DFT results

## SnGeS2Se2 (space group P21/m), sheet, 3 layers
rev-vdW-DF2 results
remark: doubtful
average electron effective mass: 0.28 m_e

## monoclinic lanthanum oxyorthosilicate (space group P2_1/c, monoclinic), scandium atom occupying a lanthanum lattice site (Sc_La) (8-fold site), sublattice concentration 1/8
HSE results
remark: doubtful: the result may have an error that comes from the set-up or the analysis
average of the 8 shortest interatomic distances from the doping site: 2.361 Å

## Zr2FeAl3 (space group R-3m)
PBEsol+DMFT results
highest long-lived on-site d-electron moment in the paramagnetic (PM) phase: 1.325 μB
instantaneous d-shell moment (maximum over sites): 2.122 μB

## CdI2-type nickel dioxide
LDA (VWN) results
calculated largest gap near E_F: 0.744 eV
calculated HOMO-LUMO gap: 0.744 eV

## trigonal Hf2Ni4ZnIn(10-10) surface (space group P-3m1, trigonal), 3.6 Å thick
r²SCAN results
surface energy: 2.47 J/m2

## laurionite-type SrHOI(010) surface, 4.2 Å thick
HSE12+SOC results
calculated E_g^dir: 5.143 eV

## cubic Ba2SnTiO6 (space group Fm-3m, cubic), scandium atom occupying a titanium lattice site (Sc_Ti), sublattice concentration 1/4
GGA-PBEsol results
substitution energy E_sub: 1.29 eV

## monoclinic Ba2PdPH (space group P2_1/m, monoclinic)
r²SCAN results
calculated band gap E_g: 0.41 eV

## monoclinic NiCu5 (space group C2/m, monoclinic)
r²SCAN results
electronic density of states near the Fermi level (within about 0.2 eV): 0.419 states/eV per atom

## RuPt8 (space group I4/mmm), (110) surface, 17.6 Å film
r²SCAN results
electronic density of states near the Fermi level (within about 0.2 eV): 1.700 states/eV per atom

## 2H-silver, substitutional aluminum (Al_Ag), sublattice concentration 1/36
DFT-LDA results
remark: doubtful
electronic density of states near the Fermi level (within about 0.4 eV): 0.251 states/eV per atom

## Ir4Pt4Cu3Ni3 (space group P1)
PET-OMat-S (machine-learned potential) results
transverse elastic wave velocity in the polycrystal: 2.351 km/s
Debye characteristic temperature from elastic data: 328.2 K

## monoclinic Ge2SbSe3 (space group P2_1/m, monoclinic)
HISS+SOC results
electronic density of states near the Fermi level (within about 0.4 eV): 0.175 states/eV per atom

## monoclinic CdSnZnO3(010) surface (space group P2_1/m, monoclinic), 6.6 Å thick
HSE results
ionization energy: 5.42 eV

## tetragonal Ti4Nb4Zn(100) surface (space group I4/mmm, tetragonal), 9.4 Å thick
BEEF-vdW results
work function Φ: 3.72 eV

## orthorhombic Li2SiSe3 (space group Cmc2_1, orthorhombic)
PET-OMAD-S (machine-learned potential) results
atomic volume: 22.6 Å^3/atom

## NiTiO3 (space group R3c), F substituting for O, 1 in 24
GGA-PBEsol results
remark: not the ground state
substitution energy E_sub: -0.10 eV

## RhAu4, (101)-oriented slab, ~10 Å thick ({531} of the parent cubic lattice)
BEEF-vdW results
remark: doubtful
electronic density of states near the Fermi level (within about 0.2 eV): 0.782 states/eV per atom

## orthorhombic In3Te(001) surface (space group Pnma, orthorhombic), 9.7 Å thick
BEEF-vdW results
work function Φ: 4.06 eV

## hexagonal Ba2NiSi3 (space group P-62m, hexagonal), germanium atom occupying a silicon lattice site (Ge_Si) (site 1 of 2), sublattice concentration 1/18
GGA-PBEsol results
electronic density of states near the Fermi level (within about 0.4 eV): 0.387 states/eV per atom

## tetragonal Ca5Zn4Ga (space group P4/mmm, tetragonal)
PET-OMat-S (machine-learned potential) results
G_VRH: 22.55 GPa
VRH-averaged elastic modulus E: 54.80 GPa
second-order elastic constant C11: 53.16 GPa
second-order elastic constant C12: 22.61 GPa
second-order elastic constant C13: 20.71 GPa
second-order elastic constant C33: 54.40 GPa

## rhombohedral TiTaCo3Cu (space group R3m, rhombohedral), manganese atom occupying a titanium lattice site (Mn_Ti), sublattice concentration 1/4
r²SCAN results
electronic density of states near the Fermi level (within about 0.4 eV): 1.002 states/eV per atom
degree of spin polarisation around E_F: -17.41 %
M_tot per cell: 13.97 μB
maximum atom-resolved spin moment: 3.509 μB

## monoclinic Ti2Se3 (space group P2_1/m, monoclinic)
GGA-PBEsol results
remark: without LO-TO splitting
maximum zone-center phonon frequency (no LO-TO splitting): 323 cm-1

## trigonal Sr3TaGa2O9 (space group P-3m1, trigonal), neutral missing strontium atom (V_Sr) (site 1 of 2), 30-atom host supercell, chemical potentials taken from the elemental phases
r²SCAN results
E_f: 10.05 eV

## orthorhombic Ba2LaAcO4I2 (space group Amm2, orthorhombic)
MACE-MPA-0 (machine-learned potential) results
enthalpy of formation: -2.94 eV per atom

## triclinic Bi4Sb2Se4Te5 (space group P1, triclinic), phosphorus atom occupying an antimony lattice site (P_Sb) (next to 4 Se and 2 Te), sublattice concentration 1/4
HSE06+D3(BJ) results
calculated largest gap near E_F: 0.543 eV
calculated HOMO-LUMO gap: 0.543 eV

## rhombohedral Mg4AuZn3 (space group R-3m, rhombohedral)
GGA-PBEsol results
remark: without LO-TO splitting
maximum zone-center phonon frequency (no LO-TO splitting): 249 cm-1

## monoclinic HfZrSe3Te (space group C2/m, monoclinic), 2D sheet, 1 monolayer
HSE06+D3 results
calculated E_g^dir: 0.650 eV

## orthorhombic La3PSe2(001) surface (space group Immm, orthorhombic), 6.4 Å thick
HSE results
electronic density of states near the Fermi level (within about 0.2 eV): 0.291 states/eV per atom

## rhombohedral La2CoNiO6(11-20) surface (space group R-3, rhombohedral), 5.4 Å thick
r²SCAN results
mean NN distance: 1.954 Å
vertical distance between the film's topmost and bottommost nuclei: 4.763 Å
separation of the closest pair of atoms: 1.763 Å

## hexagonal Ta2MoN3(11-20) surface (space group P-6m2, hexagonal), 5.8 Å thick
GGA-PBEsol results
electronic density of states near the Fermi level (within about 0.2 eV): 0.605 states/eV per atom

## tetragonal V5MnRu4(110) surface (space group P4/mmm, tetragonal), 8.3 Å thick
HSE12s results
work function Φ: 4.80 eV